r2SCAN gives the 119Sn Mössbauer spectrum of RbSn2MoF8 (space group P-1) a Sn isomer shift relative to CaSnO3 or SnO2 of 3.61 mm/s, an electric quadrupole splitting at the tin nucleus of 1.49 mm/s, an EFG V_zz (Sn) of -17.9 ×10²¹ V/m² and an EFG asymmetry parameter η at the Sn site of 0.13.

r2SCAN gives Pd5Ga2 (space group No. 62) an E_form of -0.57 eV atom⁻¹.